Within DFT-PBEsol, monoclinic CaSe6Sn4Sr in No. 12 is found to have a polycrystalline longitudinal sound velocity of 3.995 km s⁻¹, a transverse elastic wave velocity in the polycrystal of 2.220 km s⁻¹ and a θD from the mean sound velocity of 245.3 K.
Within DFT-PBEsol, cubic Al6CuRu in No. 225 is found to have a polycrystalline longitudinal sound velocity of 5.928 km s⁻¹, a transverse elastic wave velocity in the polycrystal of 2.475 km s⁻¹ and a θD from the mean sound velocity of 343.6 K.